## Ag4Cu3F10 in I4/mmm, no. 139
DFT (r2SCAN) results
remark: has imaginary modes; without LO-TO splitting
highest zone-center phonon frequency: 488 cm⁻¹

## rhombohedral LaAlO3 in R-3c, no. 167, T/K = 600
DFT (r2SCAN) results
median free path (heat carriers): 1.7 nm
median speed (heat carriers): 3.6 km/s
median lifetime (heat carriers): 0.46 ps